Formula, Method, Remark, Result
TiAl3/Cd2SeTe(001), r2SCAN with HSE06 band edges, this method failed its lab check, electron barrier -0.26 eV; hole barrier 1.36 eV
I-42d CuInSe2(101) on I4/mmm Ba2ZrO4(110), r2SCAN+rVV10 with HSE06 band edges, -, valence offset (film less substrate) 1.78 eV; conduction offset (film less substrate) -2.09 eV
MnPt(110) on IrGe(101), r2SCAN+rVV10, -, work of separation 3.43 J/m²; shortest distance across 2.51 Å; contact potential -0.54 eV
Zr2Ni(211) on BaAu2P4(001), r2SCAN+rVV10, -, shortest distance across 2.25 Å